formula & symmetry & functional & result \\
\hline
monoclinic Rb$_{2}$ErInBr$_{6}$ & P2$_{1}$/c, No. 14 & r2SCAN+rVV10 & volume 36.0 Å³/atom \\
monoclinic Li$_{5}$PaSe$_{5}$ & C2/m, No. 12 & DFT-r2SCAN & zz component of the Pa electric-field-gradient tensor in its principal axis system 13.3 ×10²¹ V/m²; Pa quadrupolar asymmetry parameter η$_{Q}$ 0.23 \\
orthorhombic Ba$_{8}$Pd$_{3}$Au$_{2}$ & Cmmm, No. 65 & DFT-r2SCAN & Im ε$_{inter}$ at ħω = 3 eV 7.5; Im ε$_{inter}$ at ħω = 5 eV 5.4 \\
triclinic C$_{28}$H$_{28}$CoN$_{2}$O$_{6}$ & P$\bar{1}$, No. 2 & r2SCAN+rVV10 & size of the Co NMR quadrupolar coupling C$_{Q}$ 118 MHz; highest nuclear quadrupole resonance frequency of cobalt 23.7 MHz \\
tetragonal BaPt$_{4}$Zn$_{9}$ & I4/mcm, No. 140 & DFT-r2SCAN & Im ε$_{inter}$ at ħω = 0.5 eV 126; Im ε$_{inter}$ at ħω = 0.75 eV 58; Im ε$_{inter}$ at ħω = 1 eV 39; Im ε$_{inter}$ at ħω = 1.25 eV 29; Im ε$_{inter}$ at ħω = 1.5 eV 19; Im ε$_{inter}$ at ħω = 2 eV 13 \\
orthorhombic NiPd$_{6}$Ga & Cmmm, No. 65 & DFT-r2SCAN & elastic stiffness C44 66.2 GPa; elastic stiffness C55 67.7 GPa; elastic stiffness C66 81.7 GPa \\
Zr3TaFe8 & R3m & DFT-r2SCAN & net magnetization 0.98 T; spin polarization at the Fermi level 9 % \\
monoclinic HfSe$_{2}$S & P2$_{1}$/m, No. 11 & r2SCAN+rVV10 & CBM effective mass 0.31 mₑ \\